Simulation summary

HSE06//r2SCAN+rVV10 gives m-HfO₂(-111), initially bare, θ(HF) = 6.9 nm⁻² (in-plane supercell area: 1.31 nm2) (remark: a rebuilt layer, which a real surface needn't reach) a vacuum level offset between the modified and unmodified surfaces (modified minus unmodified), referenced to the bulk-like region of the slab of 0.53 eV.
r2SCAN+rVV10 predicts that MoCl₅ on θ = 0.5 ML O (threefold hollows, 2×1) on Mo(110) (coverage 0.89 per nm², reacted: split into MoCl4 (on Mo and O) and Cl (on Mo), 1 Mo-Cl bond opened) (remark: not checked against measurements; other products may be lower) has a reactive adsorption energy from the gas (negative if exothermic) of -4.39 eV.
ωB97M-V//ωB97X-D3(BJ) predicts that gaseous CoBr⁺ (cation of: cobalt monobromide) has a spin multiplicity of the ground state of 4.
r2SCAN+rVV10 gives single cobalt adatom on suspended monolayer MoSe₂ (1H polytype) without defects (remark: not checked against measurements) a permeation barrier across the sheet, referenced to the landing site of 0.81 eV.
PBEsol on r2SCAN geometries gives an extra Ru atom in organosilicate glass (SiCOH) with CH2 as a quarter of its bridges (Fermi level at mid-gap) (remark: not checked against measurements; the glass is a bond-switching model; this method may prefer other sites) a lowest-energy charge state of 0.00 e.
r2SCAN ΔSCF on r2SCAN+rVV10 geometries gives a C atom (in C6H18HfN3; bonded to 3 H and N; C-N 1.48 Å; one of 5 alike) of the adsorbed product of the step Hf(NMe2)4 → Hf(NMe2)3* + NMe2* on clean AlN(10-10) surface (adsorbate coverage of 1.08 per nm²) (remark: not checked against measurements; the product may have lower forms) a C 1s binding energy shift relative to C bonded to 3 H and one N in gas-phase TDMAH of -0.13 eV, an initial-state contribution to the C 1s core-level shift relative to C bonded to 3 H and N in gas-phase Hf(NMe2)4 of 1.16 eV and a screening component of ΔEB(C 1s) vs. C bound to 3 H and N in TDMAH vapor of -1.29 eV.
LAK on r2SCAN geometries predicts that an O atom (bonded to 2 In and 1 Zn; 3.43 Å from the defect) at an O vacancy (charge 0; the missing O was bonded to 1 In, 2 Ga and 1 Zn; nearest metals Zn at 1.5 Å, Ga at 1.7 Å, Ga at 2.3 Å, In at 2.4 Å and Ga at 3.7 Å) in low-density amorphous InGaZnO₄ (5.53 g/cm³) (remark: such values missed their lab check; a learned potential made the glass) has a ¹⁷O C_Q of 4.60 MHz.
HSE06 ΔSCF on r2SCAN+rVV10 geometries predicts that a surface O atom (bonded to Si, and to Al of the adsorbate; 0.3 Å below the adsorbate-free surface's top heavy atom) beside reacted Al(NEt2)3 (turned into C12H31AlN3 (with H from the slab, on O)) on (101) surface of α-cristobalite SiO₂ with a single-silanol density of 4.9 nm⁻² (adsorbate coverage of 0.61 per nm²) (remark: its lab check passed, but had no case like this; other products may be lower) has an O 1s BE (vs. E_vac of the adsorbate-free surface, one-point calibration to experiment) of 536.79 eV and an O 1s CLS relative to the substrate component of -1.16 eV.
hybrid DFT (HSE06) predicts that Ruᵢ in sapphire (aluminium oxide) (lowest-energy structure taken separately for each charge) (remark: not checked against measurements) has a (2+/+) double donor level above the valence band of 5.38 eV, a pressure dependence of the (+2/+1) level above EV, d(ET − EV)/dP of 4 meV/GPa and a rate of change with pressure of EC − ET for the (+2/+1) level of 47 meV/GPa.
r2SCAN+rVV10 gives polar orthorhombic (Pca2_1) HfO₂, Al on 12.5% of cation sites, Ce on 6.25% of cation sites, compensating O vacancies on 3.12% of O sites (unstressed, disorder represented by a single Hf₂₆Al₄Ce₂O₆₂ quasirandom cell) (remark: not checked against measurements; uncertain, as one strain is very soft) a VRH bulk modulus of 189 GPa and an arithmetic mean of the Voigt and Reuss shear moduli of 78 GPa.
TASK on r2SCAN geometries gives cubic SiC (3C, F-43m) doped with 7.6×10²⁰ cm⁻³ Bi (1.56% of the Si sites) (regularly spaced neutral dopants, constrained to the pristine r2SCAN cell, no SO coupling) (remark: not checked against measurements) a doping-induced valence band edge shift (aligned at the host cores) of -0.031 eV, a retained spectral weight at the valence band maximum (VBM) of 98 %, a Bi-projected weight of the valence-band edge of 0.6 %, a conduction-band shift ΔEc relative to the undoped crystal, aligned at the host cores of -0.034 eV, a Bloch character retained by the conduction band edge of 98 % and a Bi share of the CB edge of 2.9 %.
r2SCAN+rVV10//rev-vdW-DF2 predicts that the elementary step CC(O)CHC(C)O* + * → CHC(C)O* + CCO* on Rh(211) (remark: the same calculation in rev-vdW-DF2 missed its lab check; the slab's lower magnetic state isn't used) has a reaction barrier measured from the adsorbed reactant of 1.60 eV.
hybrid DFT (HSE06) predicts that Hᵢ–N(O) in rutile germanium oxide (charge +1, spin 1/2, about Cs symmetry, nucleus: N with 3 Ge at 1.90 to 1.95 Å, part of the defect and with the most spin) has a ¹⁴N HFC principal value Aii (lowest in magnitude) of -7.28 MHz, a ¹⁴N A-tensor eigenvalue of intermediate magnitude of -7.67 MHz, a ¹⁴N HFC tensor principal value of greatest magnitude of 120 MHz and a core polarisation term of the ¹⁴N isotropic HFCC of -43.4 MHz.
HSE06 on r2SCAN geometries gives a Zn atom (bonded to 4 O at 1.92 to 2.04 Å) in amorphous In-Ga-Zn oxide (In:Ga:Zn = 4:1:1) (defect-free, quenched sample 4) (remark: such values missed their lab check; a learned potential made the glass) a ⁶⁷Zn NQCC (C_Q) of 24.2 MHz.
ωB97M-V without VV10//ωB97X-D3(BJ) predicts that gaseous GaMe3(C2H4) (name: (ethylene)trimethylgallium) (remark: not checked against measurements) has a static isotropic electronic polarizability α_iso of 14.3 Å^3.
r2SCAN-D4//rev-vdW-DF2 gives solid Co(C6H12N3S2)3 (C6H12N3S2 has SMILES CN(C)C(=S)N=C([S-])N(C)C) (molecular crystal, space group Pca21, 4 formula units per primitive cell) (remark: the same calculation in rev-vdW-DF2 missed its lab check on differences between like compounds) an electronic sublimation energy (no vibrational corrections) of 219.0 kJ mol⁻¹, a solid-to-gas enthalpy change at 298 K of 211.9 kJ mol⁻¹ and a D4 term of the sublimation energy excluding zero-point and thermal effects of 126.0 kJ mol⁻¹.
DFT (r2SCAN) predicts that interstitial Ga in borosilicate glass at 4 B : 15 Si (EF halfway between the valence and conduction band edges) (remark: not checked against measurements; the glass is a bond-switching model) has a lowest-energy charge state of 1 e.
B2GP-PLYP-D3(BJ)//ωB97X-D3(BJ) predicts that the gas-phase ion-pair formation e⁻ + RuH(PF3) → RuH⁺ + PF3⁻ + e⁻ (remark: not checked against measurements; a ground state's spin is unsure) has a thermodynamic threshold (T = 0 K) of 10.77 eV.
LAK on r2SCAN geometries predicts that an In atom (bonded to 5 O at 2.02 to 2.56 Å) in amorphous InGaZnO_x (In/Ga/Zn molar ratio 1/4/1) (non-defective cell, melt-quench realization 1) (remark: such values missed their lab check, which had only other elements; a learned potential made the glass) has a C_Q (e²qQ/h) of ¹¹⁵In of 287 MHz.
DFT (r2SCAN) gives Sn(Zr) in baddeleyite (zirconium oxide) (charge 0, atom: O with 1 Sn at 2.10 Å and 3 Zr at 2.20 to 2.33 Å, 2.1 Å from the defect) a ground-state Bader charge of O of -1.33 e and a change in O Bader charge relative to the perfect crystal of 0.03 e.
rev-vdW-DF2 predicts that Ag in place of one Ni atom 3.8 Å below the Ni-terminated δ-Ni2Si(100) surface (axes b < a < c) has an Ag height above the topmost atoms of the clean surface of -3.65 Å, a Δr(Ag) relative to the lattice site of 0.13 Å, an Ag–Si NN distance of 2.43 Å, an Ag–Ni NN distance of 2.62 Å, a Bader net atomic charge Q(Ag) of -0.36 e and a greatest distance moved by a host atom of 0.26 Å.
DFT (r2SCAN) gives a Zn atom (bonded to 4 O; 3.52 Å from the defect) at an O vacancy holding one H (charge +1; as H on metal; the missing O was bonded to 2 In and 2 Zn; nearest metals Zn at 2.0 Å, Zn at 2.1 Å, In at 2.1 Å, In at 2.4 Å and Zn at 3.4 Å) in indium zinc oxide (amorphous, 1 In per 2 Zn) (remark: such values missed their lab check; a learned potential made the glass) a ⁶⁷Zn NQCC (C_Q) of -16.4 MHz and an asymmetry parameter η of the electric field gradient tensor of 0.28.
PBEsol ΔSCF on r2SCAN+rVV10 geometries predicts that a Zn atom (in C2H5O3Zn; bonded to C, and to 2 O of the surface) of the adsorbed product of the step O-ZnEt* + O3 → O-Zn(CH2CH2-OOOH)* (earlier: ZnEt2 binds at O-H and loses Et as C2H6) on hydroxylated wurtzite ZnO(0001) (5.6 bridging OH/nm²) (adsorbate coverage of 0.92 per nm²) (remark: its lab check passed, but had no case like this; the slab has an unscreened polarization field; the slab's own field lowers the top's lines by roughly 0.2 eV against the substrate's; the product may have lower forms) has a Zn 2p3/2 CLS relative to the substrate component of 0.78 eV.
r2SCAN-D4//ωB97X-D3(BJ) predicts that the gas-phase dissociative electron attachment e⁻ + HfCp(OMe)3 → Hf(OMe)3 + Cp⁻ (remark: not checked against measurements) has a thermodynamic threshold (T = 0 K) of 2.28 eV.